First-principles data

PET-OMat-S+D3(BJ) (machine-learned potential) predicts that Sb substituting for S in MoSTe (Pnma) (1 in 8) has a substitutional energy of 2.0 eV.
LDA predicts that a cobalt-for-aluminum substitution (Co_{Al}) in 211 MAX phase AlTa₂C (1 of 8 replaced) (remark: doubtful: it includes the strain energy of another functional's geometry) has a substitutional energy of 1.7 eV.
r2SCAN+D3(BJ) predicts that a tellurium-for-iodine substitution (Te_{I}) in rhombohedral LaFBrI (R3m, No. 160) (1 of 7 replaced) has a substitutional energy of 2.6 eV.
MACE-MPA-0+D3(BJ) (machine-learned potential) predicts that a mercury-for-aluminum substitution (Hg_{Al}) in cubic AlCoMn₂ (F4̄3m, No. 216) (1 of 8 replaced) has a substitutional energy of 3.0 eV.